Computed values

crystal, system, functional, remark, force pulling the OH back (at 6.35 fs) [eV/Å], force pulling the OH back (at 13.46 fs) [eV/Å], force pulling the OH back (at 20.19 fs) [eV/Å], force pulling the OH back (at 29.11 fs) [eV/Å], force pulling the OH back (at 39.61 fs) [eV/Å], force pulling the OH back (at 51.61 fs) [eV/Å]
amorphous HfO2 with 6.7 OH per nm², "recoil ejection of OH from the surface, kick along the outward normal to the group OH as a whole, which has 1 O-Hf bond to the surface and whose O lies 0.54 Å below the highest atom, 1.19 nm² cell at 0 K, one trajectory after a recoil of 6.675 eV", r²SCAN molecular dynamics, a learned potential made the glass, 2.77, 2.48, 1.92, 1.41, 1.06, 0.66